{"compound": "oxygen vacancy near the interface of (0001)-oriented Al0.25Ga0.75N with Al2O3", "system": "3.9 Å into the amorphous Al2O3 from interface 2, the N face, (000-1), of Al0.25Ga0.75N against Al2O3, at a site bonded to 4 Al", "method": "r²SCAN", "remark": "one site in one model; shallow levels aren't counted; a lower structure may be missing", "lowest-energy charge state over the entire Al0.25Ga0.75N bandgap [e]": 2}
{"compound": "an N dangling bond (backed by two Ga and one Al) with O in place of the N near the interface of SiO2 on the polar faces of Al0.25Ga0.75N", "system": "1.1 Å into the Al0.25Ga0.75N from interface 2, the N face, (000-1), of Al0.25Ga0.75N against SiO2", "method": "HSE06", "remark": "one site in one model; shallow levels aren't counted", "lowest-energy charge state over the entire Al0.25Ga0.75N bandgap [e]": 0.00}